DFT results

Pb2TeSe in Pmc21; rVV10; ω$_{max}$(Γ) of the simulation cell 130.0 cm^-1
RuPtAgAl in P$\bar{4}$3m; PET-OMat-S (machine-learned potential); ω$_{max}$(Γ) of the simulation cell 253.5 cm^-1; ΔE vs. F$\bar{4}$3m order 12.42 meV per atom
ordered SrHf$_{0.5}$Ti$_{0.5}$O$_3$ in P4/mbm; PBEsol; ω$_{max}$(Γ) of the simulation cell 836.2 cm^-1; ΔE vs. I4/m order -0.231 meV per atom
ordered LiTa$_{0.5}$Nb$_{0.5}$O$_3$ in C2/m; MACE-MPA-0 (machine-learned potential); ω$_{max}$(Γ) of the simulation cell 743.9 cm^-1; ΔE vs. C2 order 0.336 meV per atom
sodium tantalate (NaTaO$_3$) in R3c; PBE; ω$_{max}$(Γ) of the simulation cell 915.7 cm^-1
CaCd2 in P6/mmm; SevenNet-l3i5 (machine-learned potential); ω$_{max}$(Γ) of the simulation cell 161.6 cm^-1
ordered In$_{0.5}$Ga$_{0.5}$Se$_{0.5}$Te$_{0.5}$ in Amm2; MACE-MPA-0 (machine-learned potential); ω$_{max}$(Γ) of the simulation cell 241.8 cm^-1; ΔE vs. Fmmm order -0.784 meV per atom
TaS2, sheet; PET-OMat-S (machine-learned potential); ω$_{max}$(Γ) of the simulation cell 364.7 cm^-1